{"formula": "T′-La₂PdO₄", "sg": "I4/mmm", "xc": "PBEsol", "density of states within about 0.2 eV of the Fermi level [states/eV per atom]": 0.274}
{"formula": "trigonal In₄Ga₂As₃Sb₃", "sg": "P3m1", "xc": "PBEsol", "lattice constant a [Å]": 4.365, "lattice constant c [Å]": 21.48, "density [g/cm³]": 5.569, "mean distance to the nearest neighbour [Å]": 2.633}
{"formula": "ZnSiN2", "sg": "R-3m", "xc": "PBEsol", "remark": "without LO-TO splitting", "highest zone-center phonon [cm-1]": 722}
{"formula": "tetragonal Li₂La₂Ti₃Se₁₀", "sg": "I4/mmm", "case": "at 4 GPa", "xc": "PBE", "density of states within about 0.4 eV of the Fermi level [states/eV per atom]": 0.197}